r2SCAN+U gives Co₂(OH)₃Br (space group C2/m, monoclinic) a B/G ratio of 2.42, a longitudinal wave speed cL of 4.90 km s⁻¹, a transverse sound velocity of 2.53 km s⁻¹, a vm of 2.83 km s⁻¹, a Debye temperature of 373 K and a minimal lattice thermal conductivity (k_min) of 1.1 W/mK. r2SCAN+rVV10 gives Sr₆Ge₂ON (space group Fm3̄m, cubic) (remark: metallic, and in good metals electrons carry most of the heat) a B/G ratio of 1.46, a longitudinal wave speed cL of 4.69 km s⁻¹, a transverse sound velocity of 2.80 km s⁻¹, a vm of 3.10 km s⁻¹, a Debye temperature of 311 K and a minimal lattice thermal conductivity (k_min) of 0.65 W/mK. r2SCAN+rVV10 gives Ca₂YSe₃ (space group Immm, orthorhombic) (remark: metallic, and in good metals electrons carry most of the heat) a B/G ratio of 1.52, a longitudinal wave speed cL of 5.16 km s⁻¹, a transverse sound velocity of 3.06 km s⁻¹, a vm of 3.38 km s⁻¹, a Debye temperature of 346 K and a minimal lattice thermal conductivity (k_min) of 0.74 W/mK. r²SCAN predicts that TiCrP (space group P6̄2m, hexagonal) (remark: metallic, and in good metals electrons carry most of the heat) has a B/G ratio of 1.56, a longitudinal wave speed cL of 8.20 km s⁻¹, a transverse sound velocity of 4.82 km s⁻¹, a vm of 5.34 km s⁻¹, a Debye temperature of 682 K and a minimal lattice thermal conductivity (k_min) of 1.8 W/mK. r2SCAN+U gives scheelite-type YCrO₄ a B/G ratio of 2.52, a longitudinal wave speed cL of 7.02 km s⁻¹, a transverse sound velocity of 3.58 km s⁻¹, a vm of 4.01 km s⁻¹, a Debye temperature of 525 K and a minimal lattice thermal conductivity (k_min) of 1.5 W/mK. r²SCAN gives RbHo₂Cu₃S₅ (space group Cmcm, orthorhombic) a B/G ratio of 1.68, a longitudinal wave speed cL of 4.36 km s⁻¹, a transverse sound velocity of 2.51 km s⁻¹, a vm of 2.79 km s⁻¹, a Debye temperature of 304 K and a minimal lattice thermal conductivity (k_min) of 0.70 W/mK. r²SCAN gives CaMgCu₂Ge₂ (space group P3̄m1, trigonal) (remark: metallic, and in good metals electrons carry most of the heat) a B/G ratio of 1.56, a longitudinal wave speed cL of 5.14 km s⁻¹, a transverse sound velocity of 3.02 km s⁻¹, a vm of 3.35 km s⁻¹, a Debye temperature of 382 K and a minimal lattice thermal conductivity (k_min) of 0.92 W/mK. r²SCAN gives Ba₂Sr₃Al₉ (space group R3̄m, rhombohedral) (remark: metallic, and in good metals electrons carry most of the heat) a B/G ratio of 1.34, a longitudinal wave speed cL of 4.91 km s⁻¹, a transverse sound velocity of 3.00 km s⁻¹, a vm of 3.31 km s⁻¹, a Debye temperature of 331 K and a minimal lattice thermal conductivity (k_min) of 0.68 W/mK. r2SCAN+U gives VO2 (space group P1) a B/G ratio of 1.81, a longitudinal wave speed cL of 7.73 km s⁻¹, a transverse sound velocity of 4.36 km s⁻¹, a vm of 4.85 km s⁻¹, a Debye temperature of 667 K and a minimal lattice thermal conductivity (k_min) of 2.0 W/mK. In the lab, VO2 (phase not stated) shows a Debye temperature of 750 K (150 to 300 K, calorimetric, heat capacity). r2SCAN+rVV10 gives InBr2 (space group Pnna) a B/G ratio of 2.74, a longitudinal wave speed cL of 2.29 km s⁻¹, a transverse sound velocity of 1.14 km s⁻¹, a vm of 1.28 km s⁻¹, a Debye temperature of 117 K and a minimal lattice thermal conductivity (k_min) of 0.24 W/mK. r²SCAN predicts that Sc₄GeSe₂S (space group P2/m, monoclinic) (remark: metallic, and in good metals electrons carry most of the heat) has a B/G ratio of 1.49, a longitudinal wave speed cL of 6.00 km s⁻¹, a transverse sound velocity of 3.57 km s⁻¹, a vm of 3.95 km s⁻¹, a Debye temperature of 434 K and a minimal lattice thermal conductivity (k_min) of 0.99 W/mK. r2SCAN+U gives YCo₄Au₃O₁₂ (space group Im3̄, cubic) a B/G ratio of 1.73, a longitudinal wave speed cL of 6.70 km s⁻¹, a transverse sound velocity of 3.82 km s⁻¹, a vm of 4.25 km s⁻¹, a Debye temperature of 591 K and a minimal lattice thermal conductivity (k_min) of 1.7 W/mK. r²SCAN predicts that Pr₂Ni₂Cd (space group P4/mbm, tetragonal) (remark: metallic, and in good metals electrons carry most of the heat) has a B/G ratio of 2.60, a longitudinal wave speed cL of 3.69 km s⁻¹, a transverse sound velocity of 1.86 km s⁻¹, a vm of 2.09 km s⁻¹, a Debye temperature of 223 K and a minimal lattice thermal conductivity (k_min) of 0.53 W/mK. r²SCAN predicts that CaAuZn₂Ga (space group Imm2, orthorhombic) (remark: metallic, and in good metals electrons carry most of the heat) has a B/G ratio of 3.49, a longitudinal wave speed cL of 3.66 km s⁻¹, a transverse sound velocity of 1.67 km s⁻¹, a vm of 1.88 km s⁻¹, a Debye temperature of 208 K and a minimal lattice thermal conductivity (k_min) of 0.54 W/mK. r2SCAN+rVV10 gives Y₄BiSb₃ (space group Pm3̄m, cubic) (remark: metallic, and in good metals electrons carry most of the heat) a B/G ratio of 1.60, a longitudinal wave speed cL of 4.28 km s⁻¹, a transverse sound velocity of 2.50 km s⁻¹, a vm of 2.77 km s⁻¹, a Debye temperature of 265 K and a minimal lattice thermal conductivity (k_min) of 0.53 W/mK. r²SCAN gives Ca₃RuGa₃Ge₂ (space group P6̄2m, hexagonal) (remark: metallic, and in good metals electrons carry most of the heat) a B/G ratio of 1.86, a longitudinal wave speed cL of 4.78 km s⁻¹, a transverse sound velocity of 2.68 km s⁻¹, a vm of 2.98 km s⁻¹, a Debye temperature of 327 K and a minimal lattice thermal conductivity (k_min) of 0.77 W/mK. r²SCAN predicts that NbNi₄Al₃ (space group R3̄m, rhombohedral) (remark: metallic, and in good metals electrons carry most of the heat) has a B/G ratio of 2.80, a longitudinal wave speed cL of 6.33 km s⁻¹, a transverse sound velocity of 3.11 km s⁻¹, a vm of 3.49 km s⁻¹, a Debye temperature of 448 K and a minimal lattice thermal conductivity (k_min) of 1.3 W/mK. r2SCAN+rVV10 predicts that AgGaTeSe (space group Cc, monoclinic) has a B/G ratio of 3.21, a longitudinal wave speed cL of 3.63 km s⁻¹, a transverse sound velocity of 1.70 km s⁻¹, a vm of 1.91 km s⁻¹, a Debye temperature of 190 K and a minimal lattice thermal conductivity (k_min) of 0.43 W/mK. r²SCAN predicts that V₂IrN (space group R3m, rhombohedral) (remark: metallic, and in good metals electrons carry most of the heat) has a B/G ratio of 1.99, a longitudinal wave speed cL of 6.67 km s⁻¹, a transverse sound velocity of 3.66 km s⁻¹, a vm of 4.08 km s⁻¹, a Debye temperature of 544 K and a minimal lattice thermal conductivity (k_min) of 1.6 W/mK. r²SCAN predicts that Sc₄PdCu₂Ga (space group R3̄m, rhombohedral) (remark: metallic, and in good metals electrons carry most of the heat) has a B/G ratio of 2.29, a longitudinal wave speed cL of 5.26 km s⁻¹, a transverse sound velocity of 2.76 km s⁻¹, a vm of 3.09 km s⁻¹, a Debye temperature of 353 K and a minimal lattice thermal conductivity (k_min) of 0.88 W/mK. r²SCAN predicts that V₄Si₂C (space group Pbam, orthorhombic) (remark: metallic, and in good metals electrons carry most of the heat) has a B/G ratio of 1.66, a longitudinal wave speed cL of 8.41 km s⁻¹, a transverse sound velocity of 4.86 km s⁻¹, a vm of 5.40 km s⁻¹, a Debye temperature of 698 K and a minimal lattice thermal conductivity (k_min) of 1.9 W/mK. r2SCAN+rVV10 gives C₁₂H₁₃F₃N₂O₅ (space group P1, triclinic) a B/G ratio of 2.68, a longitudinal wave speed cL of 3.95 km s⁻¹, a transverse sound velocity of 1.97 km s⁻¹, a vm of 2.21 km s⁻¹, a Debye temperature of 316 K and a minimal lattice thermal conductivity (k_min) of 1.0 W/mK. r²SCAN predicts that Mo₂Zn₉Al₃ (space group P3̄m1, trigonal) (remark: metallic, and in good metals electrons carry most of the heat) has a B/G ratio of 1.88, a longitudinal wave speed cL of 5.48 km s⁻¹, a transverse sound velocity of 3.06 km s⁻¹, a vm of 3.40 km s⁻¹, a Debye temperature of 404 K and a minimal lattice thermal conductivity (k_min) of 1.0 W/mK. r²SCAN predicts that YRu₂CP (space group Cmcm, orthorhombic) (remark: metallic, and in good metals electrons carry most of the heat) has a B/G ratio of 2.35, a longitudinal wave speed cL of 6.47 km s⁻¹, a transverse sound velocity of 3.37 km s⁻¹, a vm of 3.77 km s⁻¹, a Debye temperature of 460 K and a minimal lattice thermal conductivity (k_min) of 1.2 W/mK.